formula  functional  interface energy E_int [J m⁻²]
interface between Nb3Rh and SiGe (110)  r²SCAN  -0.19
YIn on H-terminated diamond(111)  r²SCAN  0.06
interface between VPd3 and O-terminated diamond (110)  r²SCAN  -1.19
interface between HfIr3 and diamond (001)  r²SCAN  4.04
interface between ZrIr2 and CdTe (001)  r²SCAN  1.07
NbB on ZnO(10-10)  r²SCAN  0.73
Sn on AlGaN2(000-1)  r²SCAN  1.53
interface between HfPt3 and AlN (0001)  r²SCAN  2.01
YAu on c-BN(001)  r²SCAN  2.22
interface between ErSi and SiGe (110)  r²SCAN  0.94
interface between TaIr3 and Si (001)  r²SCAN  0.03
Cr on GaP(001)  r²SCAN  1.12
interface between Ta3Sn and diamond (001)  r²SCAN  3.59
interface between ScRu and c-BN (110)  r²SCAN  2.78
interface between VRh and c-BN (110)  r²SCAN  3.29
ScRu on O-terminated diamond(001)  r²SCAN  -5.79
interface between Ti3SiC2 and AlSb (001)  r²SCAN  -0.34
WNi4 on Cd2SeTe(001)  r²SCAN  1.30
interface between CuAl and GaN (0001)  r²SCAN  -0.51
interface between MgIr2 and 6H-SiC (0001)  r²SCAN  0.89
interface between ScGa3 and AlN (0001)  r²SCAN  1.41
interface between Y2C and AlGaN2 (0001)  r²SCAN  -1.66
interface between Au3In and ZnTe (001)  r²SCAN  0.39
RhSn on 6H-SiC(0001)  r²SCAN  1.37